Q: What does r2SCAN+rVV10 give for the etch step (*Ge)2GeH2 → the surface without it + GeH2(g) (GeH2 leaving; once the site has reacted with 1 H2) on Ge(100)-2×1 with the dangling bond of every dimer atom saturated by one H (cell area 1.28 nm²)?
A: The outward dipole difference per cell, μ$_{final}$ − μ$_{initial}$, between the surfaces after and before the step, with any gaseous product desorbed is -0.06 e Å.